Relaxed structures from a DFT study of ScI3 adsorbed on Al/Sc-terminated Al3Sc(111) precovered with 5.2 C2H5 per nm²

They can include metastable forms and reference structures, such as a clean host or a free molecule. Learned potentials proposed many of the starting structures, and made any amorphous part.

A slab (Al48C12H30I3Sc17), relaxed in rev-vdW-DF2 with the first 32 atoms held:
110
Lattice="11.5808 0 0 -5.7904 10.0292 0 0 0 27.5" pbc="T T F"
Sc 0 0 6
Al 2.895 0 6
Sc 5.79 0 6
Al 8.686 0 6
Al -1.448 2.507 6
Al 1.448 2.507 6
Al 4.343 2.507 6
Al 7.238 2.507 6
Sc -2.895 5.015 6
Al 0 5.015 6
Sc 2.895 5.015 6
Al 5.79 5.015 6
Al -4.343 7.522 6
Al -1.448 7.522 6
Al 1.448 7.522 6
Al 4.343 7.522 6
Al 1.448 0.836 8.364
Al 4.343 0.836 8.364
Al 7.238 0.836 8.364
Al 10.133 0.836 8.364
Sc 0 3.343 8.364
Al 2.895 3.343 8.364
Sc 5.79 3.343 8.364
Al 8.686 3.343 8.364
Al -1.448 5.85 8.364
Al 1.448 5.85 8.364
Al 4.343 5.85 8.364
Al 7.238 5.85 8.364
Sc -2.895 8.358 8.364
Al 0 8.358 8.364
Sc 2.895 8.358 8.364
Al 5.79 8.358 8.364
Al -0.023 1.599 10.736
Sc 8.672 1.632 10.703
Al 5.792 1.67 10.709
Al 4.323 4.21 10.697
Al 7.238 4.176 10.716
Sc -0.015 6.639 10.671
Al -2.908 6.689 10.698
Al -4.344 9.183 10.743
Sc 2.892 1.678 10.803
Al -1.417 4.127 10.771
Al 1.407 4.119 10.8
Al 2.862 6.642 10.757
Al 4.304 9.128 10.801
Al -1.469 9.207 10.774
Al 1.438 9.169 10.821
Sc 5.781 6.679 10.862
Al 4.512 2.697 12.924
Al -1.437 7.583 12.93
Al 7.263 2.679 12.99
Al 10.166 2.421 13.052
Sc -2.82 5.054 13.072
Al 1.431 7.49 13.1
Al -4.144 7.566 13.102
Sc 5.751 0.072 13.204
Sc 2.847 4.964 13.18
Al -0.058 5.083 13.203
Sc 5.761 9.953 13.186
Al 2.878 0.031 13.34
Al 8.588 0.029 13.277
Al 1.4 2.529 13.256
Al 4.256 7.581 13.285
Al 5.828 5.063 13.666
C -1.167 5.06 15.041
C 4.091 0.095 15.094
C 7.625 0.354 15.132
H 6.613 0.816 15.135
C 2.093 3.345 15.126
H -2.195 4.609 15.126
C 5.154 8.381 15.11
H -0.885 9.356 15.133
H 0.46 0.315 15.242
H 4.566 1.075 15.299
H 3.323 5.243 15.261
H 2.825 2.579 15.427
H 5.977 7.7 15.384
H 8.233 1.217 15.468
H -0.583 4.231 15.483
H 1.138 3.039 15.596
H 4.253 7.975 15.612
H 6.455 2.79 15.658
H -1.844 7.027 15.734
C 5.426 9.748 15.734
H 10.328 0.363 15.779
C 2.471 4.689 15.754
C 6.066 4.902 15.814
H 1.622 5.384 15.803
H 1.516 8.316 15.828
H 4.73 3.203 15.9
H 7.125 5.21 15.949
H -0.101 6.767 15.915
C -1.083 6.271 15.979
H -3.158 8.853 16.131
C 5.76 3.46 16.183
H 5.378 5.664 16.232
C 1.844 9.295 16.217
C -2.603 9.791 16.288
H 2.445 0.555 16.462
H 2.847 9.158 16.644
H 2.853 4.558 16.782
H 5.821 9.633 16.757
H -1.242 5.971 17.029
H 1.177 9.557 17.056
H -2.023 9.677 17.219
H 5.816 3.129 17.255
Sc 6.577 4.888 18.18
I 8.795 3.325 18.3
I 7.14 7.477 18.625
I 4.379 4.237 19.598

A slab (Al48C12H30I3Sc17), relaxed in rev-vdW-DF2 with the first 32 atoms held:
110
Lattice="11.5808 0 0 -5.7904 10.0292 0 0 0 27.5" pbc="T T F"
Sc 0 0 6
Al 2.895 0 6
Sc 5.79 0 6
Al 8.686 0 6
Al -1.448 2.507 6
Al 1.448 2.507 6
Al 4.343 2.507 6
Al 7.238 2.507 6
Sc -2.895 5.015 6
Al 0 5.015 6
Sc 2.895 5.015 6
Al 5.79 5.015 6
Al -4.343 7.522 6
Al -1.448 7.522 6
Al 1.448 7.522 6
Al 4.343 7.522 6
Al 1.448 0.836 8.364
Al 4.343 0.836 8.364
Al 7.238 0.836 8.364
Al 10.133 0.836 8.364
Sc 0 3.343 8.364
Al 2.895 3.343 8.364
Sc 5.79 3.343 8.364
Al 8.686 3.343 8.364
Al -1.448 5.85 8.364
Al 1.448 5.85 8.364
Al 4.343 5.85 8.364
Al 7.238 5.85 8.364
Sc -2.895 8.358 8.364
Al 0 8.358 8.364
Sc 2.895 8.358 8.364
Al 5.79 8.358 8.364
Al 5.79 1.632 10.684
Sc 8.692 1.635 10.705
Al 4.322 4.2 10.706
Al 7.178 4.169 10.73
Sc -0.003 6.624 10.709
Al -2.882 6.678 10.685
Al -4.367 9.223 10.705
Al -0.022 1.63 10.761
Sc 2.894 1.674 10.811
Al -1.468 4.143 10.753
Al 1.395 4.114 10.838
Al 2.872 6.635 10.763
Sc 5.796 6.697 10.807
Al 4.307 9.141 10.805
Al -1.488 9.168 10.804
Al 1.446 9.15 10.801
Al 7.223 2.543 12.905
Al 4.526 2.633 12.947
Al -1.486 7.488 13.007
Al -4.172 7.678 12.957
Al -1.437 2.566 13.131
Sc 8.568 5.045 13.059
Al 1.486 7.494 13.084
Sc 5.773 0.016 13.181
Al 8.592 0.033 13.24
Sc 2.872 4.958 13.208
Sc 5.743 9.994 13.199
Al 1.407 2.529 13.289
Al 5.782 5.06 13.336
Al 4.306 7.551 13.281
Al 2.894 0.057 13.37
Al -0.156 5.102 13.528
H 8.035 4.486 15.041
C 7.613 0.449 15.078
H 6.577 0.857 15.118
C 2.201 3.277 15.137
C 7.028 4.985 15.094
C 5.138 8.285 15.117
C 4.038 0.077 15.16
H -0.821 9.485 15.154
H 0.708 0.003 15.261
H 8.187 1.361 15.338
H 3.751 4.838 15.278
H 2.92 2.493 15.419
H 2.068 5.474 15.376
H 5.911 7.554 15.402
H 10.537 0.4 15.456
H 4.361 1.092 15.456
H 7.214 5.994 15.503
H 4.215 7.972 15.639
H 1.265 3.027 15.674
C 2.72 4.615 15.653
H -1.604 4.974 15.711
C -0.545 5.304 15.655
H -0.943 7.421 15.701
C 5.516 9.656 15.657
H 5.918 3.201 15.753
H 2.07 8.413 15.803
H -3.044 8.552 16.045
H 0.115 4.505 16.051
H 0.754 6.994 16.054
C 6.287 4.159 16.161
C -0.29 6.694 16.206
C 1.986 9.438 16.199
C -2.586 9.52 16.311
H 2.392 0.177 16.593
H 5.428 4.714 16.561
H 2.812 4.655 16.75
H 5.677 9.663 16.745
H 2.887 9.638 16.795
H 1.134 9.449 16.9
H 6.945 3.928 17.014
H -1.978 9.357 17.216
H -0.469 6.897 17.299
I 9.794 2.365 17.786
Sc -1.057 4.955 17.984
I -3.202 6.409 18.728
I 1.22 5.188 19.394

A slab (Al48C12H30I3Sc17), relaxed in rev-vdW-DF2 with the first 32 atoms held:
110
Lattice="11.5808 0 0 -5.7904 10.0292 0 0 0 27.5" pbc="T T F"
Sc 0 0 6
Al 2.895 0 6
Sc 5.79 0 6
Al 8.686 0 6
Al -1.448 2.507 6
Al 1.448 2.507 6
Al 4.343 2.507 6
Al 7.238 2.507 6
Sc -2.895 5.015 6
Al 0 5.015 6
Sc 2.895 5.015 6
Al 5.79 5.015 6
Al -4.343 7.522 6
Al -1.448 7.522 6
Al 1.448 7.522 6
Al 4.343 7.522 6
Al 1.448 0.836 8.364
Al 4.343 0.836 8.364
Al 7.238 0.836 8.364
Al 10.133 0.836 8.364
Sc 0 3.343 8.364
Al 2.895 3.343 8.364
Sc 5.79 3.343 8.364
Al 8.686 3.343 8.364
Al -1.448 5.85 8.364
Al 1.448 5.85 8.364
Al 4.343 5.85 8.364
Al 7.238 5.85 8.364
Sc -2.895 8.358 8.364
Al 0 8.358 8.364
Sc 2.895 8.358 8.364
Al 5.79 8.358 8.364
Al 0.009 1.648 10.749
Sc 2.933 1.667 10.714
Al 5.807 1.673 10.743
Sc 8.718 1.679 10.74
Al -1.469 4.175 10.693
Al 7.21 4.175 10.723
Al -2.911 6.672 10.735
Al 1.398 9.206 10.675
Al 4.342 9.195 10.692
Al 1.437 4.187 10.769
Al 4.348 4.191 10.755
Sc -0.063 6.653 10.769
Al 2.869 6.697 10.761
Sc 5.787 6.716 10.779
Al -4.326 9.181 10.866
Al -1.477 9.172 10.934
Al 1.387 2.478 12.904
Al 1.423 7.642 12.887
Al 2.836 9.891 12.911
Al 7.266 2.521 12.976
Al 4.455 2.623 13.031
Al 5.841 5.015 13.057
Sc 8.659 4.955 13.138
Al 4.173 7.49 13.108
Al -0.023 4.896 13.172
Sc 5.722 10.014 13.208
Al -1.351 2.499 13.254
Sc 2.799 5.021 13.271
Al -4.309 7.542 13.291
Sc 5.83 0.051 13.351
Al 2.906 0.238 13.403
Al -1.429 7.441 13.361
C 1.055 5.293 14.949
H 10.126 0.231 14.976
C 10.281 1.337 15.001
C 3.99 6.708 15.022
C 6.542 8.533 15.045
H 5.438 8.657 15.022
H 1.377 6.328 15.135
H -4.615 9.56 15.129
H 9.241 1.647 15.206
H 2.586 1.907 15.214
H 3.627 5.68 15.205
H 2.814 3.939 15.293
H 0.025 5.284 15.349
H 5.05 6.558 15.271
C -1.195 8.219 15.255
H -0.889 9.284 15.278
C 3.191 1.002 15.386
H 4.23 1.377 15.38
H -2.277 8.31 15.439
Sc 6.204 3.414 15.486
H 2.394 8.053 15.723
C 1.871 4.316 15.774
H 1.305 3.406 15.989
H 0.599 1.492 16.096
I 8.686 4.644 16.058
C 3.339 7.613 16.075
I 6.908 0.779 16.191
C -0.471 1.692 16.232
H 3.987 8.464 16.339
H 6.46 6.811 16.42
C 6.835 7.841 16.385
H -0.591 2.756 16.484
C -0.556 7.59 16.495
H 0.539 7.617 16.469
H -0.867 6.549 16.645
H -3.671 7.784 16.593
H 2.212 4.751 16.726
C 2.928 0.511 16.809
H 1.908 0.144 16.974
H 3.143 7.069 17.015
H 10.775 1.117 17.114
H -2.171 9.745 17.114
H 6.363 8.387 17.221
H -0.859 8.143 17.401
H 3.085 1.35 17.511
I 4.958 4.157 17.801

A slab (Al48C12H30I3Sc17), relaxed in rev-vdW-DF2 with the first 32 atoms held:
110
Lattice="11.5808 0 0 -5.7904 10.0292 0 0 0 27.5" pbc="T T F"
Sc 0 0 6
Al 2.895 0 6
Sc 5.79 0 6
Al 8.686 0 6
Al -1.448 2.507 6
Al 1.448 2.507 6
Al 4.343 2.507 6
Al 7.238 2.507 6
Sc -2.895 5.015 6
Al 0 5.015 6
Sc 2.895 5.015 6
Al 5.79 5.015 6
Al -4.343 7.522 6
Al -1.448 7.522 6
Al 1.448 7.522 6
Al 4.343 7.522 6
Al 1.448 0.836 8.364
Al 4.343 0.836 8.364
Al 7.238 0.836 8.364
Al 10.133 0.836 8.364
Sc 0 3.343 8.364
Al 2.895 3.343 8.364
Sc 5.79 3.343 8.364
Al 8.686 3.343 8.364
Al -1.448 5.85 8.364
Al 1.448 5.85 8.364
Al 4.343 5.85 8.364
Al 7.238 5.85 8.364
Sc -2.895 8.358 8.364
Al 0 8.358 8.364
Sc 2.895 8.358 8.364
Al 5.79 8.358 8.364
Al -0.032 1.621 10.736
Sc 8.666 1.619 10.665
Al 5.779 1.68 10.706
Al 4.341 4.173 10.736
Sc -0.018 6.646 10.715
Al 2.871 6.624 10.735
Al -2.892 6.689 10.71
Al -4.357 9.218 10.7
Al -1.459 9.174 10.737
Sc 2.889 1.663 10.846
Al 1.41 4.112 10.816
Al -1.454 4.151 10.814
Al 7.225 4.193 10.761
Sc 5.783 6.697 10.817
Al 1.471 9.145 10.769
Al 4.304 9.141 10.784
Al 7.276 2.603 12.948
Al -4.156 7.698 12.947
Sc 5.859 0.052 13.068
Al 10.106 2.46 13.055
Al 4.542 2.559 13.079
Al 1.488 7.469 13.063
Al -1.427 7.67 13.066
Al 8.608 0.036 13.23
Al 1.4 2.568 13.246
Sc 2.893 4.977 13.192
Sc -2.92 5.105 13.19
Al 4.297 7.61 13.248
Sc 5.742 10.011 13.16
Al 5.825 5.04 13.325
Al -0.08 5.083 13.277
Al 2.934 0.065 13.646
C 7.421 0.241 15.05
H 6.369 0.643 15.087
C 2.201 3.426 15.069
C 5.2 8.456 15.072
H 0.062 0.595 15.232
H -2.101 4.706 15.2
C -0.99 4.82 15.154
C 6.809 5.21 15.182
H 3.837 4.892 15.29
H 7.788 5.744 15.265
H 6.128 7.924 15.332
H 7.971 1.118 15.443
H 2.876 2.614 15.373
H -0.678 3.797 15.43
H 2.185 5.624 15.364
H 1.251 3.239 15.597
C 2.784 4.723 15.628
H 6.13 5.982 15.587
H 4.396 7.874 15.567
H 1.243 8.209 15.718
C 5.225 9.83 15.734
C 3.011 0.04 15.798
H 10.023 0.254 15.845
H 7.587 3.282 15.885
H -0.411 6.813 15.884
H -2.522 7.92 15.907
H -1.003 8.859 15.938
H 1.931 0.075 16.04
H 3.52 0.99 16.057
H 5.841 3.465 16.094
C 6.8 4.011 16.136
C 1.729 9.131 16.076
C -0.568 5.795 16.265
C -2.043 8.836 16.287
H 2.771 8.872 16.307
H 2.842 4.708 16.728
H 0.373 5.467 16.729
H 5.671 9.768 16.741
H 1.25 9.417 17.028
H -1.317 5.85 17.073
H 6.956 4.322 17.183
H -1.957 8.658 17.392
Sc 2.685 0.32 18.174
I 0.922 2.361 18.413
I 5.122 1.127 18.99
I -4.392 8.133 19.058

A slab (Al48C12H30I3Sc17), relaxed in rev-vdW-DF2 with the first 32 atoms held:
110
Lattice="11.5808 0 0 -5.7904 10.0292 0 0 0 27.5" pbc="T T F"
Sc 0 0 6
Al 2.895 0 6
Sc 5.79 0 6
Al 8.686 0 6
Al -1.448 2.507 6
Al 1.448 2.507 6
Al 4.343 2.507 6
Al 7.238 2.507 6
Sc -2.895 5.015 6
Al 0 5.015 6
Sc 2.895 5.015 6
Al 5.79 5.015 6
Al -4.343 7.522 6
Al -1.448 7.522 6
Al 1.448 7.522 6
Al 4.343 7.522 6
Al 1.448 0.836 8.364
Al 4.343 0.836 8.364
Al 7.238 0.836 8.364
Al 10.133 0.836 8.364
Sc 0 3.343 8.364
Al 2.895 3.343 8.364
Sc 5.79 3.343 8.364
Al 8.686 3.343 8.364
Al -1.448 5.85 8.364
Al 1.448 5.85 8.364
Al 4.343 5.85 8.364
Al 7.238 5.85 8.364
Sc -2.895 8.358 8.364
Al 0 8.358 8.364
Sc 2.895 8.358 8.364
Al 5.79 8.358 8.364
Sc 2.858 1.627 10.741
Sc 8.689 1.68 10.73
Al 4.298 4.172 10.66
Al 7.261 4.191 10.665
Al -2.899 6.704 10.74
Al -4.36 9.188 10.745
Al 4.376 9.207 10.707
Al 0.001 1.721 10.808
Al 5.79 1.706 10.777
Al -1.428 4.173 10.778
Al 1.442 4.171 10.789
Sc 0.028 6.668 10.769
Al 2.924 6.729 10.788
Sc 5.803 6.699 10.782
Al -1.443 9.214 10.76
Al 1.439 9.204 10.774
Al 4.307 2.609 12.932
Al 5.778 4.832 12.854
Al -1.54 7.558 12.894
Al 3.011 9.953 12.964
Sc 8.633 5.066 13.122
Al 1.414 7.673 13.138
Sc 5.777 0.075 13.223
Al -1.457 2.543 13.179
Al 1.423 2.534 13.209
Al 7.223 2.538 13.184
Sc 2.927 5.088 13.164
Al 4.348 7.493 13.218
Sc -5.78 10.018 13.184
Al -2.907 9.948 13.328
Al 7.247 7.5 13.406
Al -0.013 5.106 13.467
H 7.501 4.987 14.907
C 7.845 6.054 15.043
C 3.591 6.462 14.984
C 0.753 8.31 15.019
C 3.813 0.386 15.113
H 4.849 0.773 15.144
C 7.024 1.72 15.054
H -2.614 6.03 15.092
H 2.507 6.616 15.139
H -0.162 8.931 15.068
H 6.737 0.66 15.184
H 3.515 4.244 15.225
H 8.093 1.681 15.34
H 0.292 7.342 15.26
H 3.249 1.307 15.355
H 4.045 7.31 15.527
H -1.02 4.222 15.565
C -0.124 4.886 15.581
H 0.816 4.303 15.719
H 5.048 4.981 15.691
C 3.968 5.164 15.682
H 5.215 2.726 15.808
H 2.559 9.315 15.836
H -1.987 8.374 15.943
Sc -0.084 2.328 16.118
C 6.26 2.542 16.096
I 5.583 9.592 16.115
C 1.68 8.744 16.172
H 6.743 3.517 16.254
C -2.149 9.415 16.264
C 7.351 6.45 16.431
H 6.255 6.516 16.473
H 3.593 5.14 16.72
H -1.076 6.545 16.668
H -3.838 7.426 16.737
H 2.063 7.88 16.732
H -3.166 9.484 16.672
C -0.274 5.802 16.797
H 1.145 9.373 16.904
H 0.656 6.343 17.019
H 6.247 2.038 17.078
H -1.454 9.619 17.096
H 7.673 5.706 17.18
I 2.089 2.597 17.748
H -0.521 5.214 17.695
I 9.422 2.644 17.859

A slab (Al48C12H30Sc16), relaxed in rev-vdW-DF2 with the first 32 atoms held:
106
Lattice="11.5808 0 0 -5.7904 10.0292 0 0 0 27.5" pbc="T T F"
Sc 0 0 6
Al 2.895 0 6
Sc 5.79 0 6
Al 8.686 0 6
Al -1.448 2.507 6
Al 1.448 2.507 6
Al 4.343 2.507 6
Al 7.238 2.507 6
Sc -2.895 5.015 6
Al 0 5.015 6
Sc 2.895 5.015 6
Al 5.79 5.015 6
Al -4.343 7.522 6
Al -1.448 7.522 6
Al 1.448 7.522 6
Al 4.343 7.522 6
Al 1.448 0.836 8.364
Al 4.343 0.836 8.364
Al 7.238 0.836 8.364
Al 10.133 0.836 8.364
Sc 0 3.343 8.364
Al 2.895 3.343 8.364
Sc 5.79 3.343 8.364
Al 8.686 3.343 8.364
Al -1.448 5.85 8.364
Al 1.448 5.85 8.364
Al 4.343 5.85 8.364
Al 7.238 5.85 8.364
Sc -2.895 8.358 8.364
Al 0 8.358 8.364
Sc 2.895 8.358 8.364
Al 5.79 8.358 8.364
Al -0.026 1.616 10.738
Sc 8.675 1.613 10.669
Al 5.793 1.653 10.702
Al 4.334 4.197 10.718
Sc -0.011 6.628 10.684
Al -2.89 6.668 10.695
Al -4.353 9.213 10.707
Sc 2.899 1.678 10.816
Al -1.45 4.133 10.805
Al 1.407 4.112 10.819
Al 7.219 4.182 10.756
Al 2.868 6.633 10.752
Sc 5.788 6.697 10.824
Al 1.44 9.148 10.808
Al 4.301 9.133 10.789
Al -1.48 9.182 10.79
Al 7.264 2.588 12.933
Al 4.529 2.635 12.974
Al -1.438 7.559 12.979
Al -4.146 7.663 12.966
Al 10.121 2.442 13.059
Al 1.451 7.473 13.093
Sc 5.777 0.04 13.182
Al 8.581 0.014 13.238
Sc 2.873 4.961 13.198
Sc -2.917 5.067 13.174
Sc 5.745 9.979 13.158
Al 1.407 2.524 13.273
Al -0.083 5.073 13.25
Al 4.278 7.588 13.264
Al 2.878 0.064 13.389
Al 5.808 5.051 13.355
C 7.536 0.353 15.09
H 6.574 0.915 15.134
C -1.021 4.954 15.14
C 5.194 8.422 15.099
C 3.969 0.05 15.203
H 0.237 0.485 15.244
C 2.146 3.296 15.151
H -2.073 4.578 15.188
C 6.775 5.165 15.221
H -0.881 9.48 15.2
H 3.718 4.843 15.316
H 7.786 5.628 15.312
H 6.094 7.839 15.335
H 8.236 1.145 15.418
H 2.033 5.484 15.43
H 4.256 1.062 15.539
H 2.832 2.488 15.45
H -0.493 4.061 15.519
H 6.137 5.965 15.636
H 4.36 7.894 15.6
H 1.187 3.091 15.659
C 2.684 4.622 15.688
H -1.359 7.017 15.805
H 1.033 8.443 15.839
C 5.322 9.797 15.755
H 10.152 0.288 15.852
H 7.444 3.187 15.881
H -3.115 8.47 15.967
H 5.709 3.452 16.077
C 6.693 3.946 16.147
C -0.861 6.098 16.147
C 1.699 9.266 16.143
H 0.2 6.346 16.303
H 2.69 8.819 16.308
C -2.695 9.436 16.294
H 2.25 0.064 16.543
H 2.789 4.635 16.784
H 5.771 9.714 16.758
H -1.285 5.837 17.134
H 1.338 9.644 17.117
H 6.857 4.219 17.204
H -2.127 9.257 17.225
